{"compound": "ZrSn2S6", "space_group": "C2/m", "method": "optB86b-vdW", "remark": "doubtful: it includes the strain energy of another functional's geometry", "E_f [eV per atom]": -0.90}
{"compound": "Cs2AgRhCl6", "space_group": "Fm-3m, #225", "method": "PET-MAD-S 1.6 (machine-learned potential)", "E_f [eV per atom]": -1.44}
{"compound": "MgSc2Se4 (magnesium scandium selenide)", "space_group": "R-3m, #166", "method": "PET-OMAD-S+D3(BJ) (machine-learned potential)", "E_f [eV per atom]": -1.29}
{"compound": "Hf4PdZn", "space_group": "Cmmm, #65", "method": "MACE-MPA-0 (machine-learned potential)", "E_f [eV per atom]": -0.33}
{"compound": "In4GaAlP6", "space_group": "P3m1, #156", "method": "optB88-vdW", "E_f [eV per atom]": -0.31}
{"compound": "CsZnAs", "space_group": "P-6m2, #187", "method": "MACE-MPA-0 (machine-learned potential)", "E_f [eV per atom]": -0.43}
{"compound": "TiHfMoSi6", "space_group": "P2, #3", "method": "MACE-MPA-0 (machine-learned potential)", "E_f [eV per atom]": -0.48}
{"compound": "ZnIn2SnO6", "space_group": "R3, #146", "method": "r2SCAN+rVV10", "E_f [eV per atom]": -1.84}
{"compound": "HfZrTa2Ge2", "space_group": "I4mm", "method": "MS0", "remark": "doubtful: it includes the strain energy of another functional's geometry", "E_f [eV per atom]": -0.66}
{"compound": "Mg5VO6", "space_group": "C2/m, #12", "method": "PBEsol", "E_f [eV per atom]": -2.56}
{"compound": "Ag2Cu2TiS4", "space_group": "I-42m, #121", "method": "r2SCAN+SOC", "E_f [eV per atom]": -0.70}
{"compound": "CrGa2O4", "space_group": "P-3m1, #164", "method": "rVV10", "E_f [eV per atom]": -1.81}
{"compound": "TiPdAuIn", "space_group": "F-43m, #216", "method": "HSE06", "E_f [eV per atom]": -0.53}
{"compound": "In2AlBSb4", "space_group": "P-42m, #111", "method": "PBEsol", "E_f [eV per atom]": 0.16}
{"compound": "CsTlSnCl5Br", "space_group": "Imm2, #44", "method": "r2SCAN", "E_f [eV per atom]": -1.48}
{"compound": "TaVPt6", "space_group": "Cmmm, #65", "method": "r2SCAN", "E_f [eV per atom]": -0.64}
{"compound": "PtGeTe", "space_group": "P213", "method": "GAM", "E_f [eV per atom]": -0.21}
{"compound": "NbRu3", "space_group": "I4/mmm, #139", "method": "PBEsol", "E_f [eV per atom]": -0.07}
{"compound": "Sc2AuZn", "space_group": "P4/mmm, #123", "method": "r2SCAN+SOC", "remark": "doubtful: it includes the strain energy of another functional's geometry", "E_f [eV per atom]": -0.69}
{"compound": "VRh", "space_group": "Pm-3m", "method": "LDA", "E_f [eV per atom]": -0.13}
{"compound": "ordered GaP0.5Sb0.5", "space_group": "Pmc21, #26", "method": "r2SCAN", "E_f [eV per atom]": -0.32}
{"compound": "TaTiMoP3", "space_group": "R3, #146", "method": "PBEsol", "E_f [eV per atom]": -1.01}
{"compound": "Ca3BN3", "space_group": "P4/mmm, #123", "method": "MACE-MPA-0 (machine-learned potential)", "E_f [eV per atom]": -1.14}
{"compound": "Li2PtIn", "space_group": "F-43m, #216", "method": "BEEF-vdW", "E_f [eV per atom]": -0.55}
{"compound": "Cd2Mg3ZnTe6", "space_group": "P1, #1", "method": "LDA", "remark": "doubtful: it includes the strain energy of another functional's geometry", "E_f [eV per atom]": -0.59}
{"compound": "ordered Sb2Se0.5Te2.5", "space_group": "R-3m, #166", "method": "LDA", "E_f [eV per atom]": -0.15}
{"compound": "Ca2LaInN", "space_group": "P4/mmm, #123", "method": "r2SCAN+SOC", "E_f [eV per atom]": -0.91}
{"compound": "Cu2SnSeTe2", "space_group": "Cmc21, #36", "method": "r2SCAN", "E_f [eV per atom]": -0.20}
{"compound": "Pb6SSe3Te2", "space_group": "Pmm2, #25", "method": "SevenNet-0 (machine-learned potential)", "E_f [eV per atom]": -0.51}
{"compound": "CaMg2PdPt", "space_group": "Cmcm, #63", "method": "PBEsol", "E_f [eV per atom]": -0.63}
{"compound": "SrSnF6", "space_group": "R-3m, #166", "method": "HSE06", "E_f [eV per atom]": -3.15}
{"compound": "CsLaPbF6", "space_group": "P3", "method": "PBEsol", "E_f [eV per atom]": -3.23}